Calculated properties

| compound | case | functional | remark | surface reaction energy ΔE, each adsorbate in its own cell [eV] |
|---|---|---|---|---|
| reaction HI* + O* → OH* + I* on Si-terminated ZrSi2(021) (axes c < a < b) | - | r2SCAN+rVV10//rev-vdW-DF2 | not checked against measurements | -1.65 |
| surface reaction Al(C2H5)* + H* = Al* + C2H6* on the Al/Ru-terminated (110) facet of RuAl | - | rev-vdW-DF2 | this method puts whole depositions too far uphill | 0.33 |
| Al(C2H5)2(dmap)* → Al(C2H5)2* + dmap* step on the Al-terminated (100) facet of NiAl | dmap: 1-dimethylamino-2-propoxide | optB88-vdW//rev-vdW-DF2 | this method puts whole depositions too far uphill | -0.17 |
| Cl–Si bond scission of SiCl* to Cl* + Si* over Rh(100) | - | optB88-vdW//rev-vdW-DF2 | not checked against measurements | -0.20 |